Calculated properties

Crystal & System & Theory & Remark & Substrate work function before coating [eV] \\
\hline
bare Au(111) & ordered monolayer of the carboxylic acid C7HF5O2 (R-COOH → RCOO* + ½ H2, R = pentafluorophenyl), 3.92 molecules per nm², 2 per cell & optB88-vdW on rev-vdW-DF2 geometries & not checked against measurements; noisy by about 0.05 eV; without the herringbone reconstruction & 5.51 \\
bare Ir(111) surface & ordered monolayer of the phosphonic acid C7H9O3P (R-PO(OH)2 → RPO3H* + ½ H2, R = benzyl), 5.24 molecules/nm², 2 per cell & r²SCAN+rVV10 on rev-vdW-DF2 geometries & not checked against measurements & 5.63 \\
bare θ-TaN(0001), ending in Ta & ordered monolayer of the amine C6H7N (R-NH2 → RNH2*, R = phenyl), 3.84 molecules per nm², 2 per cell & BEEF-vdW on rev-vdW-DF2 geometries & not checked against measurements & 5.25 \\
bare W(110) & ordered monolayer of the thiol C6HF5S (R-SH → RS* + ½ H2, R = pentafluorophenyl), 2.83 molecules per nm², 1 per cell & BEEF-vdW on rev-vdW-DF2 geometries & not checked against measurements & 5.07 \\
bare Al(111) surface & ordered monolayer of the carboxylic acid C13H23F3O2 (R-COOH → RCOO* + ½ H2, R = 12,12,12-trifluorododecyl), 3.63 molecules/nm², 1 per cell & rev-vdW-DF2 & not checked against measurements & 4.27 \\
bare Pt(111) surface & ordered monolayer of the alkyne C10H18 (R-C≡CH → RCC* + ½ H2, R = octyl), 5 molecules/nm², 1 per cell & optB88-vdW on rev-vdW-DF2 geometries & not checked against measurements; noisy by about 0.05 eV & 5.99 \\
clean RuAl(110) & ordered monolayer of the phosphonic acid C6H7O3P (R-PO(OH)2 → RPO3H* + ½ H2, R = phenyl), 3.19 molecules/nm², 2 per cell & optB88-vdW on rev-vdW-DF2 geometries & not checked against measurements; r2SCAN+rVV10's magnetism here may be an artefact; noisy by about 0.05 eV & 4.92 \\
bare Ti(0001) surface & ordered monolayer of the amine C12H27N (R-NH2 → RNH2*, R = dodecyl), 4.49 molecules/nm², 1 per cell & rev-vdW-DF2 & not checked against measurements; r2SCAN+rVV10's magnetism here may be an artefact & 4.58 \\